DFT-r2SCAN predicts that Nb incorporated on the Al sublattice in purple gold (AuAl$_2$) [Fm$\bar{3}$m, cubic] (element-rich limits at μ$_i$ = μ$_i$(pure element) or where a vacancy formation energy reaches zero, other compounds neglected) (remark: not checked against measurements) has a solution energy (Au-rich, Nb from bulk Nb) of 0.98 eV and a solution energy (Al-rich, Nb from bulk Nb) of 1.71 eV.
DFT-r2SCAN gives an In atom (bonded to 6 O at 2.07 to 2.42 Å) in amorphous In-Ga-Zn oxide (In:Ga:Zn = 2:1:3) (defect-free, quenched sample 7) (remark: such values missed their lab check, which had only other elements; a learned potential made the glass; the sign means little, as η is near 1) a quadrupole coupling C_Q of ¹¹⁵In of 213 MHz and a field-gradient asymmetry η of 0.92.
r2SCAN+rVV10 gives a polar Pca2_1 Hf$_{0.5}$Zr$_{0.5}$O$_2$(001) slab between the Ti faces of two TiN(111) electrodes shorted together (8 cation planes thick, ordered alloy, rock-salt TiN strained to fit the film, abrupt single-domain model, polarization counted from cubic fluorite, with Sc in place of all the outermost cations and 1/2 O removed for each outermost cation at its top interface, at the bottom electrode) (remark: this method missed its lab check; includes any change in the interface's bonding) an effective screening length of 0.049 Å.
DFT-r2SCAN gives P incorporated on the Si sublattice complexed with Sc incorporated on the Si sublattice in 4H-silicon carbide [P6$_3$mc, hexagonal] (4H polytype, charge +1, C1 symmetry, local vibrational mode: the only one, mostly of atoms other than the defect's P, in a phonon gap) (remark: its lab check passed, but had no case like this) a harmonic wavenumber of 674 cm-1 and a harmonic wavenumber (¹³C in place of ¹²C at a C 1.75 Å from the defect's P) of 658 cm-1.
r2SCAN on r2SCAN+rVV10 geometries gives a C atom (in C16H41N4Ta; bonded to 2 H, N and C; one of 6 alike) of reacted Ta(NtBu)(NEt2)3 (turned into C16H41N4Ta (with H2 from the slab, on O)) on a-Al$_2$O$_3$ functionalized with OH at 7.2 groups/nm² (adsorbate coverage of 0.45 per nm²) (remark: one small patch, and a learned potential made the glass; the surface is metastable, as it has a lower form; other products may be lower) a Bader charge of C (ground state) of 0.32 e, a Bader charge of C (with the core hole, counting its charge) of -0.76 e, an adsorbate's gain of Bader electrons with the core hole (which overstates the charge transfer) of 0.08 and a range of the initial-state C 1s shifts over the like atoms (highest less lowest) of 0.54 eV.
DFT-r2SCAN predicts that an O atom (bonded to 1 In, 1 Ga and 1 Zn; 2.89 Å from the defect) at an O vacancy (charge 0; the missing O was bonded to 2 Ga and 1 Zn; nearest metals Zn at 1.3 Å, Ga at 1.5 Å, Ga at 2.9 Å, Ga at 3.2 Å and Ga at 3.3 Å) in amorphous In-Ga-Zn oxide (In:Ga:Zn = 1:4:1) (remark: such values missed their lab check; a learned potential made the glass) has a quadrupole coupling C_Q of ¹⁷O of 4.99 MHz and a field-gradient asymmetry η of 0.18.
DFT-HSE06 predicts that antisite P on the In sublattice complexed with an In monovacancy in zinc-blende indium(III) phosphide [F$\bar{4}$3m, cubic] (charge 0, spin 1/2, about Cs symmetry, nucleus: P with 3 In at 2.55 to 2.56 Å, with the most spin) (remark: a lower, rearranged state exists; the isotropic part lacks core polarization) has an isotropic ³¹P hyperfine coupling a of 285 MHz and an axial ³¹P hyperfine coupling b (A∥ = a + 2b) of 239 MHz.
DFT-HSE06 predicts that Li incorporated on the Ga sublattice complexed with Zr incorporated on the Ga sublattice in β-gallium(III) oxide (charge +1, spin 1, on the Ga site with 4 O at a mean 1.84 Å and the Ga site with 6 O at a mean 2.00 Å, about C1 symmetry, nucleus: Ga with 4 O at 1.81 to 1.89 Å, 3.54 Å from the atom with the most spin) (remark: the isotropic part lacks core polarization) has an isotropic ⁶⁹Ga hyperfine coupling a of -40.5 MHz and an axial ⁶⁹Ga hyperfine coupling b (A∥ = a + 2b) of 0.68 MHz.
DFT-HSE06 predicts that Ir incorporated on the Al sublattice in wurtzite aluminum nitride (net magnetization 3 μB (q = -1), 2 μB (q = -2)) (remark: such energies were too low in their lab check) has a vertical emission energy if radiative (electron capture at charge -1) of 0.40 eV, a vertical photoionization energy (electron release from charge -2) of 2.29 eV, a vertical emission energy if radiative (hole capture at charge -2) of 3.31 eV and a vertical photoionization energy (hole release from charge -1) of 5.20 eV.
r2SCAN molecular dynamics predicts that one impact of a neutral 15 eV Ar atom on rearranged form of amorphous SiO2 with F (incident along the normal, aimed at a point 0.1 Å from the highest atom, which is F, on a line that passes 0.10 Å from F 0.8 Å above the top and 1.02 Å from Si 0.4 Å below the top, slab at 0 K, depths below the host's highest atom, negative above it) (remark: the total energy wasn't well conserved; one trajectory, not a mean; a learned potential made the glass) has a kinetic energy of the slab (at 1.3 fs) of 0.00 eV, a kinetic energy of the slab (at 8.9 fs) of 0.00 eV, a kinetic energy of the slab (at 16.7 fs) of 0.12 eV, a kinetic energy of the slab (at 24 fs) of 2.72 eV, a kinetic energy of the slab (at 28.1 fs) of 6.17 eV and a kinetic energy of the slab (at 69.5 fs) of 6.26 eV.
optB88-vdW//rev-vdW-DF2 gives the elementary step NH$_2$NH* + * → NH$_2$N* + H* on Pt(111) (remark: the same calculation in rev-vdW-DF2 missed its lab check) an activation barrier from the adsorbed reactant of 1.35 eV.
r2SCAN+rVV10 gives Mg:Hf$_{0.5}$Zr$_{0.5}$O$_2$ in the antipolar Pbca phase, 6.25 cation% Mg, with compensating V_O on 3.12% of O sites (ε$_{xx}$ = ε$_{yy}$ = +2% referred to the polar phase's (111) plane, this phase's own lowest-energy orientation, one SQS realization, Hf$_{15}$Zr$_{15}$Mg$_2$O$_{62}$) a volume per cation site of 33.98 Å³ and a mean in-plane stress (positive if tensile) of 6.6 GPa.
r2SCAN+rVV10 on rev-vdW-DF2 geometries gives an ordered monolayer of the phosphonic acid C18H39O3P (R-PO(OH)2 → RPO3* + H2, R = octadecyl) on Co(0001) (clean surface) (remark: not checked against measurements; a small difference, which magnifies errors) a reaction energy per added molecule (on going from 3.17 to 3.81 per nm², negative if favourable) of 0.6 eV and a reaction energy per added molecule (on going from 3.81 to 4.76 per nm², negative if favourable) of -7.5 eV.
DFT (LDA) gives P21/c Hf$_{0.5}$Zr$_{0.5}$O$_2$ with 6.25% of the cations replaced by Zn and 6.25% by W (unstressed, disorder represented by a single Hf$_{14}$Zr$_{14}$Zn$_2$W$_2$O$_{64}$ quasirandom cell) (remark: not checked against measurements) a shortest edge of the pseudocubic cell of 5.053 Å, a middle edge of the pseudocubic cell of 5.142 Å and a longest edge of the pseudocubic cell of 5.209 Å.
DFT-HSE06 gives Ga incorporated on the Hf sublattice complexed with Sc incorporated on the Hf sublattice in ordered Hf$_{0.5}$Zr$_{0.5}$O$_2$ [Pc, monoclinic] (polar orthorhombic phase, Hf and Zr in alternate (001) planes, charge -1, spin 1/2, about C1 symmetry, nucleus: O with 1 Ga at 2.00 Å, 1 Zr at 2.34 Å and 1 Sc at 2.41 Å, with the most spin) (remark: this charge is never the stable one) a principal ¹⁷O hyperfine value (smallest in size) of 74.4 MHz, a principal ¹⁷O hyperfine value (middle in size) of 76.2 MHz, a principal ¹⁷O hyperfine value (largest in size) of -298 MHz and a core-polarization part of the isotropic ¹⁷O hyperfine coupling of 107 MHz.
r2SCAN+rVV10 gives the etch step CH2F2(g) → CH2F (on 1 As) + F (on 1 Ga) (CH2F2 breaking its C-F bond) on bare In0.5Ga0.5As(110) (1.46 nm² cell) (remark: not checked against measurements; the alloy is an ordered stand-in) an adsorption energy before reaction (negative if bound) of -0.41 eV and a reaction energy (from the separated reactants to the product) of -0.99 eV.
LDA on r2SCAN+rVV10 geometries predicts that a free-standing (-111) film of 6 cation layers cut from monoclinic (P21/c) Hf0.5Zr0.5O2 (Hf and Zr in alternate planes, with 2 H2O taken up on each face, doped with 1 Ge for Hf per 44 Å² cell, dopants in the middle layers) (remark: not checked against measurements) has a solution energy (taking up rutile GeO2 and giving off monoclinic HfO2) of 1.061 eV per Ge.
r2SCAN with HSE06 band edges predicts that Co on Hf's site in HfO2 [P42/nmc] (remark: less sure for a partly filled d or f shell; the host's gap may be too narrow; this method missed its lab check) has a transition level above valence band (+6/+4) of 1.48 eV, a transition level below conduction band (+6/+4) of 4.89 eV, a transition level above valence band (+4/-1) of 1.52 eV, a transition level below conduction band (+4/-1) of 4.84 eV, a transition level above valence band (-1/-2) of 2.35 eV and a transition level below conduction band (-1/-2) of 4.02 eV.
DFT-r2SCAN gives an O atom (bonded to 1 In and 3 Zn; 3.00 Å from the defect) at an O vacancy holding one H (charge -1; as H on metal; the missing O was bonded to 2 In and 2 Zn; nearest metals Zn at 1.9 Å, In at 1.9 Å, Zn at 2.1 Å, In at 2.4 Å and Zn at 2.7 Å) in amorphous In-Zn oxide (In:Zn = 1:3) (remark: not checked against measurements; a learned potential made the glass; it may ionize in a larger cell; metals trap two of the electrons, and in HSE06 such forms are almost never as stable as charge +1; without the cell's charged background, about 0.2 eV higher per unit of positive charge; with the core hole its sign may differ) an initial-state O 1s binding-energy shift (relative to its element's mean in the defect-free film) of -0.27 eV and an initial-state O 1s binding-energy shift (relative to the same atom without the defect) of -0.08 eV.
rev-vdW-DF2 predicts that CH4 adsorbed on Si-terminated NbSi2(10-12) precovered with 7.8 CH3 per nm² (1.53 nm² cell) (remark: the surface itself rearranges; may include a further rebuilding of the surface) has a C-H bond length within the adsorbate of 1.10 Å.
DFT-HSE06 gives Mn-doped wurtzite ZnO with Mn on 25% of cation sites (unstressed, disorder represented by a single Zn$_{36}$Mn$_{12}$O$_{48}$ quasirandom cell) (remark: not checked against measurements; an electronic state is unsure) a static permittivity perpendicular to c (at fixed strain) of 8.33 and a static permittivity along c (at fixed strain) of 9.30.
DFT (LDA) gives rutile-type TiO$_2$ with 2 substitutional Ga on the Ti sublattice and 1 vacancy on the O sublattice per 8-formula-unit cell ((110) film strained to lattice-match RuO$_2$, minimum-energy configuration among those sampled, P1 space group) (remark: not checked against measurements; for one orientation of the dopants; the film keeps a shear from its dopants' order) a strain imposed on the film's plane through the basal lattice constant (positive if tensile) of -2.62 % and a strain imposed on the film's plane through lattice constant c (positive if tensile) of 4.46 %.
r2SCAN+rVV10 on rescaled r2SCAN geometries gives I migration by the interstitial mechanism in TiSi2 [Fddd] (at rest I takes a site of Si and pushes that atom out) (remark: not checked against measurements; the small cell strains the interstitial, raising its energy; the small cell strains the saddle, raising its energy; one hop wasn't confirmed by a DFT saddle, so a barrier may be higher) a migration barrier for diffusion in three dimensions (without zero-point energy) of 3.19 eV and a migration barrier for diffusion in three dimensions (with zero-point energy from r2SCAN) of 3.18 eV.
PBE0-D3(BJ)/SMD//B3LYP-D4 gives B–O bond cleavage in B(OH)$_2$-OSi(OH)$_3$ (a borosilicate glass cluster model) by HF in aqueous solution (1 further explicit water, etchant at 1 mol/L, associative path) (remark: this method missed its lab check; the change with temperature is unreliable) a log10 of the Eyring rate per bond in s⁻¹ (80 °C, 1 mol/L of etchant) of 1.3.
ωB97M-V/SMD//B3LYP-D4 gives hydrolytic Ge–O scission in aqueous acid (H$_3$O⁺) of the Ge(OH)$_3$-OSiH$_3$ cluster representing the oxide of SiGe (plus 4 explicit H2O, etchant conc. 1 M, proceeding associatively) (remark: this method missed its lab check; the change with temperature is unreliable; probably too high, as the hydronium must stay beside the bond) a Gibbs energy barrier at 80 °C (largest rise from the reactants or any minimum reached first) of 65.3 kJ/mol, a log10 of the Eyring rate per bond in s⁻¹ (80 °C, 1 mol/L of etchant) of 3.2, a Gibbs energy barrier at 160 °C (largest rise from the reactants or any minimum reached first) of 83.2 kJ/mol and a log10 of the Eyring rate per bond in s⁻¹ (160 °C, 1 mol/L of etchant) of 2.9.
rev-vdW-DF2 gives the reaction (Cp)* → CHCHCHCHCH* on Al-terminated NiAl(100) (remark: not checked against measurements) a reaction energy (each species adsorbed separately) of 0.13 eV.
ωB97M-V/SMD//B3LYP-D4 gives the aqueous-phase Si–O bond cleavage of Si(NH$_2$)$_2$(OH)–OSiH$_3$ (silicon oxynitride cluster) by HF alongside HCl (microsolvated by 3 additional H2O, c(preassociated etchant) = 1 mol/L, associative path) (remark: this method missed its lab check) an electronic energy of the sixth intermediate relative to the separated reactants (adduct) of -178.7 kJ/mol, an electronic energy of the seventh transition state relative to the separated reactants (Si-O breaks) of -167.6 kJ/mol and an electronic energy of the product complex relative to the separated reactants of -188.3 kJ/mol.
DFT-PBEsol gives a single Ir adatom on monolayer WSe2 (remark: the same calculation in r2SCAN+rVV10 missed its lab check on barriers) a hopping diffusion barrier in the easiest direction of 1.224 eV.
HSE06 on r2SCAN geometries predicts that an O atom (bonded to 1 In and 2 Zn; 2.71 Å from the defect) at interstitial H (charge -1; as a hydroxyl; nearest metals Ga at 2.5 Å, In at 2.7 Å, In at 3.0 Å, Ga at 3.1 Å and Zn at 3.1 Å) in amorphous In-Ga-Zn-O (In:Ga:Zn = 1:2:1) (remark: such values missed their lab check; a learned potential made the glass; it may ionize in a larger cell; metals trap two of the electrons, and in HSE06 such forms are almost never as stable as charge +1) has a quadrupole coupling C_Q of ¹⁷O of 5.58 MHz.
r2SCAN+rVV10 on r2SCAN geometries predicts that interstitial Mo in a-SiCN:H with 21 at.% H (q = +1, midgap Fermi level, mean over the most stable site in each supercell) (remark: not checked against measurements; the glass is a bond-switching model; the guest binds to a flaw of the glass in some cells; the glass settled further in some cells) has a solution energy (against bulk Mo) of 1.46 eV and a solution energy (against a free Mo atom) of -4.53 eV.
collision-limit rate theory on r2SCAN-D4//ωB97X-D3(BJ) gives the gas-phase protolysis CuI + H2O2 → Cu(OOH) + HI (remark: the same calculation in ωB97M-V missed its lab check on rates; no saddle was found, and the real rate may be far lower) a log10 of an upper bound on the rate constant in cm³ molecule⁻¹ s⁻¹ (100 °C, high-pressure limit) of -28.5, a log10 of an upper bound on the rate constant in cm³ molecule⁻¹ s⁻¹ (200 °C, high-pressure limit) of -24.3, a log10 of an upper bound on the rate constant in cm³ molecule⁻¹ s⁻¹ (300 °C, high-pressure limit) of -21.6 and a log10 of an upper bound on the rate constant in cm³ molecule⁻¹ s⁻¹ (400 °C, high-pressure limit) of -19.7.
PBEsol on r2SCAN+rVV10 geometries predicts that a free-standing (101) film of 6 cation layers cut from anatase (I41/amd) TiO2 (2×1 cell, bare, doped with 2 Al for Ti and 1 O vacancy per 39 Å² cell, dopants in the outermost cation layer) (remark: the same calculation in r2SCAN+rVV10 missed its lab check) has a segregation energy from the film's middle (negative if favorable) of -0.083 eV per Al.